Calculated properties

CaMnCl6 in C2, sheet, 1 layer | HISS | E_vac − E_CBM 6.33 eV
W7Ni6 in R-3m, (10-11) surface, 4.1 Å film | vdW-DF3-opt1 | WF 4.83 eV
Ta2Ba3O7 in I4/mmm, tetragonal | r2SCAN | density of states N(E) averaged over approximately EF ± 0.4 eV 0.253 states/eV per atom
ordered CrSn1.5Si0.5 in C2, monoclinic | PBEsol (remark: not the ground state) | density of states N(E) averaged over approximately EF ± 0.4 eV 0.727 states/eV per atom | spin polarisation of the electronic states near the Fermi level 34.63 % | max. atomic spin moment ms 2.020 μ_B
InAu8(100) surface in C2/m, monoclinic, 4.3-Å-thick slab | r2SCAN | calculated E_gap 0.00 eV
MgRuAs in P4/nmm | r2SCAN | density of states N(E) averaged over approximately EF ± 0.4 eV 0.454 states/eV per atom
TaTlFr2O4 in Imm2, orthorhombic, neutral Tl antisite on the Ta site (Tl_{Ta}), 32-atom supercell | PBEsol | net μ_spin per cell 2 μ_B | max. atomic spin moment ms 0.329 μ_B
In6N3PAs2 in Cm, monoclinic, neutral In vacancy (V_{In}) (site 6 of 6), vs. pure elements, 36 atoms/cell | optB88-vdW (remark: doubtful: it includes the strain energy of another functional's geometry) | E_f 1.90 eV
SnIn3Pt2Ca2 in Cm, monoclinic, Na dopant on a Ca site (Na_{Ca}) (next to 8 In, 3 Pt and 2 Sn), substituted fraction x = 1/8 | r2SCAN | unit-cell parameter a 10.59 Å | lattice parameter b 4.421 Å | lattice constant c 7.716 Å | average distance from the impurity site to the 13 nearest atoms 3.328 Å | relative change in volume per atom -0.263 %
TaHf3Se8, free-standing 2D crystal | r2SCAN+D3(BJ) | WF 5.00 eV
ordered In0.4Al0.6As(010) surface in Cm, monoclinic, 4.1-Å-thick slab | PBEsol | surface energy γ 0.57 J/m2
WZn2CuO6 in P1, triclinic, neutral Zn vacancy (V_{Zn}) (5-fold site), 30-atom supercell | r2SCAN | average outward displacement of the defect's nearest neighbors 0.125 Å | maximum host-atom displacement 0.997 Å